Calculated properties

With RPBE//rev-vdW-DF2, we obtain for Si$_{2}$H$_{6}$* dissociation to SiH$_{3}$SiH$_{2}$* + H* on Cl/Rh(111) with 6.0 Cl atoms/nm² (surface cell area 1.01 nm²) (remark: not checked against measurements; it may split as it lands; a bond is so stretched that an adsorbate may be little more than its pieces; an adsorbed state may be short-lived) a reaction energy (each species adsorbed separately) of -1.96 eV.

Calculations on SiH$_{3}$N(C(CH$_{3}$)(NCH(CH$_{3}$)$_{2}$))(CH(CH$_{3}$)$_{2}$)* → iPr-amd* + SiH$_{3}$* on the Ni-terminated δ-Ni$_{2}$Si(100) surface (axes b < a < c) (iPr-amd: N,N'-diisopropylacetamidinate) with optB88-vdW//rev-vdW-DF2 (remark: not checked against measurements) yield a reaction energy (each species adsorbed separately) of -0.51 eV.